First-principles data

We ran MACE-MPA-0 (machine-learned potential) on a neutral Hg-on-S antisite defect (Hg_S) (site 1 of 4) in HgZn5S4Se2 [P1] (relative to the pure elements, supercell of 24 atoms) and found that its energy of formation is 3.32 eV.
We ran DFT-HSE06 on a neutral missing B atom (v_B) (site 3 of 5) in LiB6C [Amm2] (relative to the pure elements, supercell of 64 atoms) (remark: doubtful: it includes the strain energy of another functional's geometry) and found that its energy of formation is 5.63 eV.
When a neutral Sr-on-In antisite defect (Sr_In) (6-fold site) in SrIn5 [F-43m] (24-atom supercell, In-rich conditions) is calculated with PET-OMat-S (machine-learned potential), the energy of formation is 0.99 eV.
We ran SOGGA on a neutral Zn-on-Al antisite defect (Zn_Al) (6-fold site) in Y3Zn2Al7 [R-3m] (relative to the pure elements, supercell of 48 atoms) (remark: doubtful: it includes the strain energy of another functional's geometry) and found that its energy of formation is -0.01 eV.
We ran DFT-PBEsol on a neutral missing O atom (v_O) (site 1 of 2) in Sr2Ti2O5 [P4/mmm] (relative to the pure elements, supercell of 36 atoms) (remark: doubtful: the cell isn't fully relaxed) and found that its energy of formation is 5.27 eV.
We ran DFT-HSE06 on a neutral Nb-on-Te antisite in Ag3NbSe2Te2 [Cmm2] (32-atom cell, from the pure elements) (remark: doubtful: it includes the strain energy of another functional's geometry) and found that its energy of formation is 5.33 eV.
When a neutral native Sr interstitial (Sr_i) in ordered Ba0.5Sr2.5Mg2 [P4/mmm] (relative to the pure elements, supercell of 40 atoms) is calculated with r2SCAN+SOC (remark: doubtful: it includes the strain energy of another functional's geometry), the energy of formation is 1.58 eV.
We ran PET-MAD-S 1.6 (machine-learned potential) on a neutral missing Cd atom (v_Cd) (site 3 of 4) in MgCd4HgTe6 [Cm] (relative to the pure elements, supercell of 36 atoms) and found that its energy of formation is 2.43 eV.
When a neutral missing O atom (v_O) (site 5 of 10) in MgZrTiO5 [Cm] (relative to the pure elements, supercell of 48 atoms) is calculated with r2SCAN+D3(BJ) (remark: doubtful: it includes the strain energy of another functional's geometry), the energy of formation is 5.94 eV.
We ran rev-vdW-DF2 on a neutral missing Sc atom (v_Sc) in ScRuGa [P-62m] (relative to the pure elements, supercell of 27 atoms) (remark: doubtful: it includes the strain energy of another functional's geometry) and found that its energy of formation is 3.24 eV.
We ran DFT-r2SCAN on a neutral native Cl interstitial (Cl_i) in Cd3AsCl2Br [Pm] (relative to the pure elements, supercell of 28 atoms) and found that its energy of formation is -0.71 eV.
When a neutral O vacancy (next to 3 Al) in In3AlO6 [P-6m2] (30-atom cell, from the pure elements) is calculated with DFT (LDA) (remark: doubtful: it includes the strain energy of another functional's geometry), the energy of formation is 5.63 eV.